- (0 1 0) N3 Ti2 Zr1 surface (Immm), 6.6 Å film: DFT-PBEsol average DOS within approximately ±0.2 eV of the Fermi level 0.407 states/eV per atom
- Au3 K3 Sb2 (R$\bar{3}$m), neutral Sb vacancy defect, 32-atom cell, from the pure elements: DFT-PBEsol (remark: doubtful) defect formation energy 1.85 eV
- (1 0 0) Co3 Cu1 surface (I4/mmm), 7.0 Å film: DFT-PBE average DOS within approximately ±0.2 eV of the Fermi level 1.127 states/eV per atom, near-E$_F$ spin polarization -77.06 %, largest single-site spin moment (m$_{max}$) 1.869 μ_B
- C3 Nb2 Ta1 (Immm): DFT-PBEsol unit-cell parameter a 3.142 Å, cell parameter along the b axis 4.446 Å, length of lattice vector c 9.429 Å, volumetric mass density 10.16 g/cc, average nearest-neighbor distance 2.215 Å, shortest interatomic distance d$_{min}$ 2.208 Å
- Li2 Si1 (R$\bar{3}$m), In-on-Si substitution, 1 in 8: DFT-r2SCAN substitution energy 0.28 eV
- Mg1 O1, Bi-on-Mg substitution, 12.5% Bi: DFT (LDA) (remark: doubtful) total magnetic moment per cell 0.000 μ_B, largest single-site spin moment (m$_{max}$) 0.000 μ_B
- Nb1 S2 (P6$_3$mc), freestanding sheet, 1 layer: PBE+D3(BJ) cleavage energy 0.56 J/m²
- (11$\bar{2}$0) Cd1 Mg1 S1 Se1 surface (P3m1), 6.2 Å film: DFT-PBEsol calculated bandgap 2.32 eV
- Ag1 Cl2 Cu1 (P$\bar{4}$m2): revPBE max. Γ phonon freq. (computed cell) 208.8 1/cm
- Al1 Cu2 Ga1 O4 (P$\bar{3}$m1), neutral Cu on the Ga site, 32-atom cell, from the pure elements: DFT-PBE defect formation energy 3.28 eV
- S4 Sn1 V1 (P2/m), freestanding sheet, 1 layer: PBE+D3(BJ) cleavage energy 0.45 J/m²
- As3 In4 P1 (R3m), neutral In vacancy defect (site 4 of 4), 32-atom cell, from the pure elements: PET-OMat-S (machine-learned potential) defect formation energy 3.24 eV